Computed values

Formula & Space group & Case & Functional & Result \\
\hline
Rh5Al3 & Cmmm & - & WC & density of states within about 0.2 eV of the Fermi level 0.651 states/eV per atom \\
orthorhombic Ti2VMoN2 & Imm2 & [001] axis strained uniaxially by -2% & r²SCAN+rVV10 & density of states within about 0.2 eV of the Fermi level 0.649 states/eV per atom; energy relative to the unstrained cell 2.874 meV/atom; uniaxial stress, positive in tension -3.789 GPa \\